First-principles data

compound & symmetry & case & functional & remark & result \\
\hline
TiN(100) clean surface & - & reaction BH3 → BH2* + H* (dissociative adsorption), cell cross-section 1.16 nm² parallel to the surface & rev-vdW-DF2//r2SCAN+rVV10 & not checked against measurements & adsorption energy before reaction (negative if bound) -2.35 eV; reaction energy (from the separated reactants to the product) -1.17 eV \\
strontium- and zirconium-codoped wurtzite GaN, with 4.17% and 4.17% of cation sites occupied, respectively & - & no applied stress, one SQS realization with cell contents Ga$_{44}$Sr$_2$Zr$_2$N$_{48}$ & DFT-r2SCAN & not checked against measurements & electromechanical coupling kt² 2.3 % \\
6-atom Rh cluster on α-SiO$_2$(101) (cristobalite) with a surface F density of 4.9 nm⁻² & - & lowest-energy structure found, unreacted with the surface & DFT-PBEsol & the same calculation in r2SCAN+rVV10 missed its lab check; rests on an intact structure that is metastable against reacting with the surface & energy to split into adsorbed clusters of 4 and 2 atoms 5.04 eV; energy to split into adsorbed clusters of 3 and 3 atoms 5.51 eV \\
H-transfer step from adsorbed CH$_3$NH to the Ru(10$\bar{1}$5) surface, CH$_3$NH* → CH$_2$NH* + H* & - & - & r2SCAN+rVV10//rev-vdW-DF2 & not checked against measurements & reaction energy (each species adsorbed separately) -0.27 eV \\
diamond cubic Si & Fd-3m & interstitial Fe, charge 0, spin 1, about Td symmetry, nucleus: Si with 4 Si at 2.36 Å, 5.94 Å from the atom with the most spin, mean of 12 alike & DFT-HSE06 & the isotropic part lacks core polarization & principal ²⁹Si hyperfine value (smallest in size) 1.10 MHz; principal ²⁹Si hyperfine value (middle in size) 1.30 MHz; principal ²⁹Si hyperfine value (largest in size) 1.35 MHz \\
gaseous SiBr⁻ & - & triplet, anion of: bromosilylidyne radical & B2GP-PLYP-D3(BJ)//ωB97X-D3(BJ) & the singlet is spin-contaminated, so the true gap is probably about twice this & electronic energy of the singlet relative to the triplet 0.24 eV \\
bare α-Al2O3(0001) & - & C atom (bonded to 3 H and Si; C-Si 1.88 Å) of intact adsorbed SiMe2(NMe2)2, coverage 0.73 per nm² & HSE06 ΔSCF on r2SCAN+rVV10 geometries & its lab check passed, but had no case like this; at best metastable, as a reacted form is lower & core-level C 1s binding energy (from the vacuum level of the adsorbate-free surface, calibrated to one measured line) 290.41 eV \\
a-Si$_3$N$_4$ with an areal density of 4.3 per nm² for NH$_2$ and 4.3 per nm² for NH & - & reaction [C5HF6O2]* + MoO2Cl2 → Cl* + [C5HF6O2]MoO2Cl at a full inhibitor layer of hexafluoroacetylacetone (enol) (bound by Hhfac + NH2* → C5HO2F6* + NH3; 1.7 per nm²), 1.16 nm² surface unit cell, gas-phase pressure of 10 Pa & transition-state theory on HSE06-D3(BJ)//r2SCAN+rVV10 & not checked against measurements; its edge-sharing tetrahedra may be unusually reactive; one patch of a glass that a learned potential made; the slab has a lower form; with estimated vibrations & log10 of the net rate per site in s⁻¹, ignoring competing reactions (250 °C) -15.3; log10 of the net rate per site in s⁻¹, ignoring competing reactions (400 °C) -12.1; log10 of the net rate per site in s⁻¹, ignoring competing reactions (550 °C) -10.1 \\
gas-phase reaction WF6 + B(OH)(OSiH3)2 → W(OB(OSiH3)2)F5 + HF & - & second reactant: a molecular model of boron's hydroxyl; surface modeled: silica & ωB97X-D3(BJ) & - & activation entropy at 298 K and 1 bar (from separated reactants, singlet path) -173.1 J/(mol K); zero-point contribution to the activation enthalpy (from separated reactants, singlet path) -3.2 kJ/mol \\
distorted, bare (100) slab of cubic TaN & - & surface Ta atom (bonded to 5 N and H, and to C of the adsorbate; 0.7 Å below the adsorbate-free surface's top heavy atom; one of 2 alike) beside intact adsorbed AlMe3, adsorbed at an areal density of 0.65/nm² & r2SCAN ΔSCF on r2SCAN+rVV10 geometries & its lab check passed, but had no case like this; the thin slab distorts; the surface is metastable, as it has a lower form; the slab is probably too thin, so it may be 0.4 eV off; its calibration, in a metal, may not carry over & core-level Ta 4f7/2 binding energy (from the Fermi level, calibrated to one measured line) 23.94 eV \\
nitrogen incorporated in place of oxygen in an amorphous In-Zn-O network (In-to-Zn ratio of 2 to 1) & - & mean over 4 sites with 4 In around the replaced O & DFT-HSE06 & a learned potential made the glass; not checked against measurements, and a related check on crystals missed; a single hole may be bound too weakly & transition level below conduction band (+1/0) -0.24 eV; transition level below conduction band (0/-1) 0.29 eV; transition level above valence band (+1/0) 2.13 eV; transition level above valence band (0/-1) 1.60 eV \\
gaseous BiI2 & - & - & PBE0-D3(BJ) & - & Bi-I distance (centre to ligand) 2.780 Å; intrinsic atomic orbital charge on the central Bi 0.42 e; Bader charge on the central Bi 0.70 e \\
Ti(OMe)4 adsorbed on bare NiAl(110) & - & coverage 1.08 per nm², intact & rev-vdW-DF2 & - & shortest bond from adsorbate Ti to surface Ni 2.31 Å \\
free-standing rock-salt (Fm-3m) MgO(210) slab with 16 cation layers & - & 2×1 surface unit cell, area 39 Å², HF adsorbed on both sides, 2 on each & one-shot HSE06 on r2SCAN+rVV10 orbitals and geometries & not checked against measurements; sensitive to the arrangement of H & change in ionisation energy from the bare film (from the bulk band edge, mean of both faces) 0.78 eV \\
the gas-phase dissociative ionization e⁻ + Mo(NCMe)2 → Mo(NCMe) + MeCN⁺ + 2 e⁻ & - & NCMe: acetonitrile & CCSD(T)//ωB97X-D3(BJ) & not checked against measurements & thermochemical threshold energy at 0 K 12.59 eV \\
BN (boron nitride) & F$\bar{4}$3m, cubic & v$_{B}$-O$_{N}$ associate, -2 charge state, C_3v configuration & PBEsol at r2SCAN's lattice & - & mean distance from O to 3 B neighbours (for the defect's O) 1.520 Å \\
NH3 adsorbed on bare Cu2O(111) & - & coverage 0.81 per nm², intact & rev-vdW-DF2//r2SCAN+rVV10 & - & adsorption energy (negative if bound) -1.51 eV \\
aqueous conversion of [B(OH)4]⁻ (tetrahedral, singlet) to [BO(OH)2]⁻ (trigonal planar, singlet) & - & balancing H2O in the liquid state & r2SCAN-D4/SMD//B3LYP-D4 with no outer waters & not checked against measurements & standard Gibbs energy change at 25 °C 9.7 kJ/mol \\
antipolar orthorhombic (Pbca) Hf0.5Zr0.5O2 with Y on 12.5% of the cation sites and compensating vacancies on 3.12% of the O sites & - & stress-free, one quasi-random Hf14Zr14Y4O62 cell & DFT-r2SCAN & - & shortest edge of the pseudocubic cell 5.076 Å; middle edge of the pseudocubic cell 5.139 Å; longest edge of the pseudocubic cell 5.268 Å \\
solution-phase oxidation by HO$_2$⁻ of the Si–Si linkage in Si(SiH$_3$)$_2$(OH)–SiH$_3$ (a cluster mimicking silicon, with water as solvent) & - & reactants plus 3 explicit H2O, etchant conc. 1 M, multistep oxidative route & LC-ωPBE-D3(BJ)/SMD//B3LYP-D4 & this method missed its lab check; the change with temperature is unreliable & log10 of the Eyring rate per bond in s⁻¹ (80 °C, 1 mol/L of etchant) 4.8 \\
amorphous In-Ga-Zn oxide (In:Ga:Zn = 1:1:2) & - & Zn atom (neighbours O at 1.94, 1.97 and 2.09 Å; H at 1.67 Å; nearest metal Zn at 2.63 Å; 1.67 Å from the defect) at an O vacancy holding one H (charge +1; as H on metal; the missing O was bonded to 1 In and 2 Zn; nearest metals Zn at 1.8 Å, Zn at 1.9 Å, In at 2.8 Å, Zn at 2.8 Å and Zn at 3.3 Å) & HSE06 on r2SCAN geometries & such values missed their lab check; a learned potential made the glass & quadrupole coupling C_Q of ⁶⁷Zn 21.1 MHz; field-gradient asymmetry η 0.68 \\
monoclinic HfO2 & P21/c & N on O's site next to Y on Hf's site, charge +4, at a 3-fold site of O, C1 symmetry, local vibrational mode: the highest of 3, mainly a stretch of O-N & DFT-r2SCAN & its lab check passed, but had no case like this & harmonic wavenumber 1339 cm-1; harmonic wavenumber (¹⁵N in place of ¹⁴N at the defect's N) 1314 cm-1; harmonic wavenumber (¹⁸O in place of ¹⁶O at an O 1.25 Å from the defect's N) 1308 cm-1 \\
amorphous mixed oxide of indium, gallium and zinc in the atomic proportions 1:3:2 & - & O atom (of a hydroxyl; neighbours Ga at 1.99 Å (which has 5 O), Ga at 2.00 Å (4 O), In at 2.44 Å (6 O); H at 0.970 Å; 0.97 Å from the defect) at interstitial H (charge +1; as a hydroxyl; nearest metals Ga at 2.5 Å, Ga at 2.6 Å, In at 2.9 Å, In at 3.3 Å and Zn at 3.5 Å) & r2SCAN ΔSCF & a learned potential made the glass; without the cell's charged background, about 0.2 eV higher per unit of positive charge & core-level O 1s binding-energy shift (relative to its element's mean in the defect-free film) 2.30 eV \\
ZrO$_2$ (polar orthorhombic Pca2₁) doped with Mg on 3.12% of the cation sublattice and charge-balanced by vacancies on 1.56% of O sites & - & in-plane lattice fixed to the polar phase's (001) plane at +3% biaxial strain, most stable orientation of this phase, one Zr$_{31}$MgO$_{63}$ special quasirandom structure & r2SCAN+rVV10 & - & volume per cation site 35.09 Å³; mean in-plane stress (positive if tensile) 8.2 GPa \\